DFT results

We ran r²SCAN+rVV10 on Se2W (space group P63/mmc) (2H structure, tensile strain applied along [10-10], other strain components free to relax) and found that its gap between the layers (at 12.5% tensile strain) is 3.209 Å, its gap between the layers (at 15% tensile strain) is 3.204 Å, its gap between the layers (at 17.5% tensile strain) is 3.204 Å, its gap between the layers (at 20% tensile strain) is 3.200 Å, its gap between the layers (at 22.5% tensile strain) is 3.189 Å and its gap between the layers (at 25% tensile strain) is 3.171 Å.
When HfS2 (space group P-3m1) (1T polytype, pulled in tension in the [10-10] direction, other stresses relaxed) is calculated with r²SCAN+rVV10, the gap between the layers (at 12.5% tensile strain) is 2.992 Å.